Calculated properties

Within DFT (PBE), a substitutional Mn impurity at the Cu site in magnesium silver copper antimonide Mg2AgCuSb2 [R3m, rhombohedral] (site fraction 1/4) is found to have a substitution energy E_sub of 0.61 eV.

RuS2 [Pnnm] was studied in hybrid DFT (HSE06), where its computed bandgap equals 1.66 eV. In experiments on RuS2 (Pa-3), the band gap is 1.4 eV.